Compound & Space group & System & Theory & Remark & Result \\
\hline
Ba4PoI4 & C2/m & (110) surface, 9.2 Å film & rev-vdW-DF2 & - & electron affinity 2.72 eV \\
CuAgN2C2O2 & No. 2 & - & HSE06+D3(BJ) & - & median energy of the optical transitions 6.347 eV \\
In2AlAs3 & No. 44 & (010) surface plane, slab thickness = 6.3 Å & DFT (PBEsol) & - & electron affinity 4.61 eV \\
Ti5Co & No. 194 & - & MEAM (force field) & doubtful: it relaxed to a cell whose proportions differ from the given one's by over 8% & bulk modulus 122 GPa \\
Ba2SrBi2 & P-3m1 & - & DFT (PBEsol) & - & bulk modulus 27 GPa \\
MgHfO3 & No. 148 & - & hybrid DFT (HSE06) & - & energy of formation -3.34 eV per atom \\
La3Cu3Sb4 & No. 220 & strontium on the lanthanum site, substituted fraction x = 1/12 & DFT (r2SCAN) & - & lattice constant a 9.907 Å; mean distance from the doped site to its 12 nearest neighbours 3.318 Å; change in volume per atom 0.562 % \\
Pt6CuSb & P4/mmm & Zn substituting for Pt (next to 4 Cu and 8 Pt), 1 in 24 & HISS & - & density of states within about 0.4 eV of the Fermi level 0.398 states/eV per atom \\
Pt9AuCu2 & No. 123 & neutral gold vacancy defect, 48-atom supercell & SOGGA & - & density of states within about 0.4 eV of the Fermi level 0.950 states/eV per atom \\
Cd2HgTe3 & Pmn21 & (100) surface, 6.9 Å film & HISS & - & computed smallest direct gap 2.184 eV \\
PdPtNiTe6 & No. 149 & - & AM05 & - & density of states within about 0.4 eV of the Fermi level 0.474 states/eV per atom; energy of mixing from Pd2NiTe6 and Pt2NiTe6 in the P-31m structure 0.014 meV/atom \\
Ta2AuAl & No. 71 & lithium on the gold site, substituted fraction x = 1/9 & DFT (r2SCAN) & - & substitution energy 1.72 eV \\
Zr3Ti5Co2Ag6 & No. 107 & - & EAM (force field) & doubtful: it relaxed to a cell whose proportions differ from the given one's by over 8% & bulk modulus 114 GPa \\
LaCoPdP2 & No. 129 & - & PBEsol+DMFT & - & largest lasting moment of a d shell in the paramagnet 0.093 μB; largest instantaneous moment of a d shell 1.375 μB; mass enhancement of the quasiparticles 1.135 \\
ScCuSnS3 & No. 36 & (110) surface plane, slab thickness = 7.2 Å & DFT (PBEsol) & - & surface energy 0.51 J/m² \\
Ga3AlAs2Sb2 & No. 6 & lead on the gallium site (site 3 of 3), substituted fraction x = 1/12 & AM05 & doubtful: it includes the strain energy of another functional's geometry & substitution energy 1.44 eV \\